Simulation summary

| Formula | Space group | Case | Theory | Result |
|---|---|---|---|---|
| rhombohedral ZrGe₂N₄ | R3m | under uniaxial strain of -1.5% in the [0001] direction | WC | calculated electronic band gap 0.95 eV |
| orthorhombic VDyB₄ | Pbam | - | DFT-PBE | average volume per atom 10.0 Å³ per atom |